TiNiPt2AlGa [Pmm2], 100% unlike-species pairs, Pmm2 ordering / optPBE-vdW / density of states N(E) averaged over approximately EF ± 0.4 eV: 0.667 states/eV per atom
SrFeRhAs2 [F222], F222 ordered phase / HISS / calculated energy gap: 0.00 eV
α-BaCu2Se2, +1.5% (001) biaxial strain / r²SCAN / median of the energy distribution of optical transitions: 4.256 eV / energy difference ΔE with respect to the unstrained lattice: 3.218 meV atom⁻¹ / mean in-plane stress σ∥ (positive = tensile): 1.580 GPa
Ag3BiSe4 [Pc] / TM (remark: doubtful: it includes the strain energy of another functional's geometry) / energy relative to the I-42m ordering: 18.81 meV atom⁻¹
MgY2Se4 [C2] / B3PW91 / calculated energy gap: 3.62 eV
Ti2CoNiSi2 [R3m] / SevenNet-0 (machine-learned potential) (remark: doubtful: it relaxed to a cell whose proportions differ from the given one's by over 8%) / atomic volume: 14.6 Å³/atom
HgMg2S2Te [P3m1], under uniaxial strain of +0.5% in the [0001] direction / r²SCAN / atomic volume: 26.9 Å³/atom
CaZnO2 [Pmmn], +2.4% (001) biaxial strain / vdW-DF2 (remark: doubtful) / hole effective mass (harmonic mean over directions): 1.056 m0
Rb2MnFeC6N6 [Fm-3m], under uniaxial strain of -1% in the [111] direction / r²SCAN / calculated energy gap: 0.00 eV
ordered BaGa0.5Al0.5 [R3m] / r²SCAN / atomic volume: 40.5 Å³/atom
Hf2ScN [R3m] / r²SCAN / atomic volume: 17.6 Å³/atom
B2 TiAu, at a pressure of 7.5 GPa / r2SCAN+SOC (remark: doubtful) / total magnetic moment per atom: 0.53 μ_B/atom